Simulation summary

r2SCAN+U shifted to the HSE06 gap run on LiFeV(PO4)2F2 [#1] finished: optical absorption edge at 1 μm⁻¹ (direct transitions only) = 3.19 eV, calculated absorption onset energy minus bandgap = 0.10 eV, optical absorption edge at 10 μm⁻¹ (direct transitions only) = 3.90 eV, 589 nm absorption coefficient due to k-conserving transitions = 0.00 per μm, ideal solar conversion efficiency of a 0.5 micron thick PV cell without phonon-assisted absorption = 1.9 %
r2SCAN+rVV10 shifted to the HSE06 gap run on In2S3 [I41md] finished: optical absorption edge at 1 μm⁻¹ (direct transitions only) = 2.91 eV, calculated absorption onset energy minus bandgap = 0.03 eV, optical absorption edge at 10 μm⁻¹ (direct transitions only) = 4.00 eV, 589 nm absorption coefficient due to k-conserving transitions = 0.00 per μm, ideal solar conversion efficiency of a 0.5 micron thick PV cell without phonon-assisted absorption = 5.4 %